First-principles data

Formula; System; Functional; Remark; Result
oxygen vacancy (V_O) close to the interface between amorphous Al₂O₃ and amorphous InGaZn₄O₇; 0.4 Å into the amorphous Al2O3 from interface 2, total charge +1, reaction: H in the O vacancy → the vacancy + H on a nearby anion; HSE06 + transition-state theory with a kT/h prefactor; "one path at one site in one model; not checked against measurements"; "common logarithm of the forward rate coefficient in s⁻¹, with zero-point correction, at 125 °C -2.5; common logarithm of the forward rate coefficient in s⁻¹, with zero-point correction, at 400 °C 4.0; log10 k_r (s⁻¹, ZPE-corrected, T = 125 °C) 5.5; log10 k_r (s⁻¹, ZPE-corrected, T = 400 °C) 8.8"
As_2O≡Ga• defect near the interface of Al₂O₃ on cation-ended In₀.₅Ga₀.₅As(001); 0.5 Å into the In0.5Ga0.5As from interface 1, the upper cation-terminated (001) face of In0.5Ga0.5As against Al2O3, total charge +1, reaction: Ga-H + H on an anion → bare Ga + H2; r2SCAN + transition-state theory with a kT/h prefactor; "one path at one site in one model; not checked against measurements"; "common logarithm of the forward rate coefficient in s⁻¹, with zero-point correction, at 125 °C 5.9; common logarithm of the forward rate coefficient in s⁻¹, with zero-point correction, at 400 °C 9.0; log10 k_r (s⁻¹, ZPE-corrected, T = 125 °C) 9.4; log10 k_r (s⁻¹, ZPE-corrected, T = 400 °C) 11.1"
trivalent Si center back-bonded to two Si atoms and one O atom near the Si(001)/HfSiO₄ interface; 0.6 Å into the Si from interface 2, the lower (001) face of Si against HfSiO4, total charge +1, reaction: Si-H + H on an anion → bare Si + H2; HISS + transition-state theory with a kT/h prefactor; "one path at one site in one model; the reactants have a lower arrangement; the same calculation in HSE06 missed its lab check"; "common logarithm of the forward rate coefficient in s⁻¹, with zero-point correction, at 125 °C 3.9; common logarithm of the forward rate coefficient in s⁻¹, with zero-point correction, at 400 °C 7.8"
a regular Si-Si bond near the interface of nitrided SiO2 on Si(001); 1.2 Å into the Si from interface 1, total charge 0, reaction: Si-Si + NH3 → Si-NH2 + H-Si; r2SCAN + transition-state theory with a kT/h prefactor; "one path at one site in one model; not checked against measurements"; "common logarithm of the forward rate coefficient in s⁻¹, with zero-point correction, at 125 °C -11.1; common logarithm of the forward rate coefficient in s⁻¹, with zero-point correction, at 400 °C -1.1; log10 k_r (s⁻¹, ZPE-corrected, T = 125 °C) -4.1; log10 k_r (s⁻¹, ZPE-corrected, T = 400 °C) 3.1"
a regular Si-O bond near the interface of orthorhombic Hf0.5Zr0.5O2(100) on amorphous SiO2; 0.6 Å into the amorphous SiO2 from interface 1, total charge 0, reaction: among the atoms of Si-O + HF, a step that breaks Hf-O, Hf-O, Si-O, Si-F and O-H and forms Hf-O, Hf-O, Si-F, Si-O and O-H; r2SCAN+rVV10 + transition-state theory with a kT/h prefactor; "one path at one site in one model; a more direct path may be much lower; may include a change elsewhere in the stack; more than one step, with one saddle converged; not checked against measurements"; "common logarithm of the forward rate coefficient in s⁻¹, with zero-point correction, at 125 °C -13.6; common logarithm of the forward rate coefficient in s⁻¹, with zero-point correction, at 400 °C -2.5"
ordinary carbon-carbon bond near the boundary between SiO₂ and the polar faces of the 4H polytype of SiC (model 4); 1.1 Å into the 4H-SiC from interface 1, the Si face, (0001), of 4H-SiC against SiO2, total charge 0, reaction: C-C + H2O → C-OH + H-C; RPBE + transition-state theory with a kT/h prefactor; "one path at one site in one model; not checked against measurements"; "common logarithm of the forward rate coefficient in s⁻¹, with zero-point correction, at 125 °C -30.4; common logarithm of the forward rate coefficient in s⁻¹, with zero-point correction, at 400 °C -12.5; log10 k_r (s⁻¹, ZPE-corrected, T = 125 °C) -7.5; log10 k_r (s⁻¹, ZPE-corrected, T = 400 °C) 1.1"
oxygen vacancy (V_O) close to the interface between amorphous HfO₂ and amorphous SiO₂; 1.2 Å into the amorphous HfO2 from interface 1, total charge +1, reaction: H in the O vacancy → the vacancy + H on a nearby anion; HSE06 + transition-state theory with a kT/h prefactor; "one path at one site in one model; not checked against measurements"; "common logarithm of the forward rate coefficient in s⁻¹, with zero-point correction, at 125 °C -25.2; common logarithm of the forward rate coefficient in s⁻¹, with zero-point correction, at 400 °C -9.4"
regular O atom near the interface of amorphous SiO2 on β-Ga2O3(-201); 0.4 Å into the amorphous SiO2 from interface 2, total charge +1, reaction: O-H → H on another O, sought towards the channel's middle; HSE06 + transition-state theory with a kT/h prefactor; "one path at one site in one model; not checked against measurements"; "common logarithm of the forward rate coefficient in s⁻¹, with zero-point correction, at 125 °C 6.3; common logarithm of the forward rate coefficient in s⁻¹, with zero-point correction, at 400 °C 9.2"
host-network oxygen near the interface of a-InGaZnO₄ covered by a-SiO₂ (model 2); 2.1 Å into the amorphous InGaZnO4 from interface 2, total charge +1, reaction: O-H → H on another O, sought towards the channel's middle; r2SCAN + transition-state theory with a kT/h prefactor; "one path at one site in one model; an end point may not be fully relaxed; the reactants have a lower arrangement; not checked against measurements"; "common logarithm of the forward rate coefficient in s⁻¹, with zero-point correction, at 125 °C 6.9; common logarithm of the forward rate coefficient in s⁻¹, with zero-point correction, at 400 °C 9.6"
an O vacancy near the interface of Al2O3 on Ge(001); 0.4 Å into the amorphous Al2O3 from interface 1, the upper (001) face of Ge against Al2O3, total charge 0, reaction: among the atoms of the O vacancy + H2, a step that breaks Ge-H, Ge-H and Al-O and forms Ge-H, Ge-H, Ge-O, O-Al, Al-O and Al-H; r2SCAN+rVV10 + transition-state theory with a kT/h prefactor; "one path at one site in one model; a more direct path may be much lower; not checked against measurements"; "common logarithm of the forward rate coefficient in s⁻¹, with zero-point correction, at 125 °C -0.5; common logarithm of the forward rate coefficient in s⁻¹, with zero-point correction, at 400 °C 5.2; log10 k_r (s⁻¹, ZPE-corrected, T = 125 °C) 4.6; log10 k_r (s⁻¹, ZPE-corrected, T = 400 °C) 8.2"
O vacancy in the near-interface region of amorphous Al₂O₃ on (001)-oriented bixbyite In₂O₃; 4.8 Å into the bixbyite In2O3 from interface 2, total charge 0, reaction: the O vacancy + H2 → 2 H on its cations; RPBE + transition-state theory with a kT/h prefactor; "one path at one site in one model; not checked against measurements"; "common logarithm of the forward rate coefficient in s⁻¹, with zero-point correction, at 125 °C 5.9; common logarithm of the forward rate coefficient in s⁻¹, with zero-point correction, at 400 °C 9.0; log10 k_r (s⁻¹, ZPE-corrected, T = 125 °C) -1.5; log10 k_r (s⁻¹, ZPE-corrected, T = 400 °C) 4.6"
oxygen vacancy (V_O) close to the interface between amorphous HfO₂ and amorphous In₂O₃; 6.5 Å into the amorphous In2O3 from interface 2, total charge 0, reaction: the O vacancy + H2 → 2 H on its cations; r2SCAN + transition-state theory with a kT/h prefactor; "one path at one site in one model; not checked against measurements"; "common logarithm of the forward rate coefficient in s⁻¹, with zero-point correction, at 125 °C 8.7; common logarithm of the forward rate coefficient in s⁻¹, with zero-point correction, at 400 °C 10.7; log10 k_r (s⁻¹, ZPE-corrected, T = 125 °C) 4.4; log10 k_r (s⁻¹, ZPE-corrected, T = 400 °C) 8.1"
regular Zn-O bond near the a-HfO₂/a-InGaZn₄O₇ interface; 1.9 Å into the amorphous InGaZn4O7 from interface 2, total charge 0, reaction: Zn-O + H2 → Zn-H + H-O; r2SCAN+rVV10 + transition-state theory with a kT/h prefactor; "one path at one site in one model; may include a change elsewhere in the stack; not checked against measurements"; "common logarithm of the forward rate coefficient in s⁻¹, with zero-point correction, at 125 °C 3.8; common logarithm of the forward rate coefficient in s⁻¹, with zero-point correction, at 400 °C 7.7"
an N vacancy near the interface of Si3N4 on Si(001); 2.1 Å into the amorphous Si3N4 from interface 1, total charge +2, reaction: H in the N vacancy → the vacancy + H on a nearby anion; r2SCAN + transition-state theory with a kT/h prefactor; "one path at one site in one model; not checked against measurements"; "common logarithm of the forward rate coefficient in s⁻¹, with zero-point correction, at 125 °C -6.8; common logarithm of the forward rate coefficient in s⁻¹, with zero-point correction, at 400 °C 1.5"
Si dangling bond (back-bonded to two Ge and one O) near the HfO₂/SiO₂/Si₀.₇₅Ge₀.₂₅(001) interface with Si₀.₇₅Ge₀.₂₅ strained to Si; 0.4 Å into the Si0.75Ge0.25 from interface 4, the lower (001) face of Si0.75Ge0.25 against SiO2, total charge 0, reaction: Si-H + NH3 → Si-NH2 + H2; RPBE + transition-state theory with a kT/h prefactor; "one path at one site in one model; not checked against measurements"; "common logarithm of the forward rate coefficient in s⁻¹, with zero-point correction, at 125 °C -17.0; common logarithm of the forward rate coefficient in s⁻¹, with zero-point correction, at 400 °C -4.5"
an O vacancy near the interface of amorphous Al2O3 on amorphous In3GaZn2O8; 1.7 Å into the amorphous In3GaZn2O8 from interface 2, total charge +2, reaction: H in the O vacancy + H on a nearby anion → the vacancy + H2; HSE06 + transition-state theory with a kT/h prefactor; "one path at one site in one model; may include a change elsewhere in the stack; not checked against measurements"; "common logarithm of the forward rate coefficient in s⁻¹, with zero-point correction, at 125 °C -3.8; common logarithm of the forward rate coefficient in s⁻¹, with zero-point correction, at 400 °C 3.3"